DFT results

KLaTi2O6 in P4/mmm; GW (G0W0@PBE); calculated bandgap 3.40 eV
Sr4Fe4O11 in Cmmm, -3% uniaxial strain along [001]; GGA-PBEsol; calculated bandgap 0.00 eV